compound	system	functional	remark	result
amorphous InGaZnO_x (In/Ga/Zn molar ratio 2/3/1)	O atom (bonded to 2 Ga; 1.95 Å from the defect) at interstitial H (charge +1; as a hydroxyl; nearest metals Ga at 2.6 Å, Zn at 2.6 Å, Ga at 2.6 Å, Ga at 2.9 Å and Ga at 3.3 Å)	LAK on r2SCAN geometries	such values missed their lab check; a learned potential made the glass; the sign means little, as η is near 1	NQCC C_Q for ¹⁷O -4.57 MHz
amorphous InGaZnO_x (In/Ga/Zn molar ratio 2/1/1)	O atom (bonded to 2 In and 2 Zn at 1.95 to 2.21 Å), no defects, quench #5	LAK on r2SCAN geometries	such values missed their lab check; a learned potential made the glass	NQCC C_Q for ¹⁷O 0.85 MHz
a-InGaZnO₄ (cooling rate 3 K/ps)	O atom (bonded to 1 In and 2 Ga at 1.82 to 2.09 Å), no defects, quench #4	DFT (r2SCAN)	such values missed their lab check; a learned potential made the glass	NQCC C_Q for ¹⁷O 5.75 MHz; η (EFG) 0.42
amorphous InGaZnO_x (In/Ga/Zn molar ratio 1/3/6)	O atom (bonded to 1 In and 3 Zn; 3.06 Å from the defect) at interstitial H (charge -1; as a hydroxyl; nearest metals Zn at 2.5 Å, Zn at 2.6 Å, Zn at 2.7 Å, Ga at 2.8 Å and Ga at 2.8 Å)	DFT (r2SCAN)	such values missed their lab check; a learned potential made the glass; metals trap two of the electrons, and in HSE06 such forms are almost never as stable as charge +1	NQCC C_Q for ¹⁷O -1.74 MHz; η (EFG) 0.74